First-principles data

Compound & Symmetry & System & Method & Calculated band gap E_g [eV] & measured \\
\hline
orthorhombic IrSe2 & Pnma, #62 & structure relaxed at the r²SCAN level & LC-ωPBE & 5.05 & optical gap = 1.0 eV (orthorhombic, polycrystal, p-type, approximate value) \\
monoclinic KSb & P21/c, #14 & geometry: r2SCAN-rVV10 & an optimally tuned hybrid with spin-orbit coupling & 1.42 & band gap = 0.9 eV \\